Formula, System, Functional, Remark, Hf 4f7/2 binding energy shift relative to the substrate peak [eV], Initial-state contribution to the Hf 4f7/2 core-level shift relative to the substrate peak [eV], Relaxation contribution to the Hf 4f7/2 chemical shift with respect to the substrate peak [eV]
clean monoclinic HfO2(001) slab, "surface Hf atom (bonded to 4 O and 2 H, and to Si of the adsorbate; 0.8 Å below the adsorbate-free surface's top heavy atom) beside intact adsorbed trisilylamine, surface coverage 0.95 nm⁻²", r²SCAN ΔSCF on r²SCAN+rVV10 geometries, "its lab check passed, but had no case like this; the surface is metastable, as it has a lower form; at best metastable, as a reacted form is lower; a bond of the surface opens; less sure for a transition metal in a compound", -0.14, -0.18, 0.04